[r2SCAN] GdPd5Al2 (I4/mmm): bulk modulus = 146 GPa
[r2SCAN] Li2BeGeSe4 (I-4): bulk modulus = 42 GPa
[r2SCAN] Tm4BS3 (R-3m): bulk modulus = 95 GPa
[r2SCAN+U] Y2MnFeO6 (P21/c): bulk modulus = 186 GPa
[r2SCAN] Th3Cu2Ge4 (C2/m): bulk modulus = 115 GPa
[r2SCAN] NiRhAs (P4/nmm): bulk modulus = 208 GPa
[r2SCAN] Ca2ScRuO6 (P21/c): bulk modulus = 169 GPa
[r2SCAN+rVV10] Pd4SbAs (Cmc21): bulk modulus = 151 GPa
[r2SCAN] Ca3PdSi3 (Cmcm): bulk modulus = 69 GPa
[r2SCAN+rVV10] Mo2SeS3 (P21/m): bulk modulus = 55 GPa
[r2SCAN] Ti3NbIr2 (P4mm): bulk modulus = 204 GPa
[r2SCAN] Ag2HgGeTe2S2 (C2): bulk modulus = 43 GPa